Calculated properties

* K2UO4 (potassium uranate) [No. 139], neutral U vacancy (VU), supercell size: 35 atoms: HSE06 calculated occupied-unoccupied gap 0.043 eV, total spin magnetic moment of the cell 6 μ_B, maximum atom-resolved spin moment 0.955 μ_B
* Hf4Sb2AsP [No. 164]: PET-OMAD-S (machine-learned potential) elastic modulus C44 116.7 GPa, Poisson's ratio from the Hill-averaged bulk and shear moduli 0.267, longitudinal wave speed cL in a polycrystal 4.413 km/s, shear sound speed (polycrystalline) 2.489 km/s, Debye temperature from elastic constants 300.8 K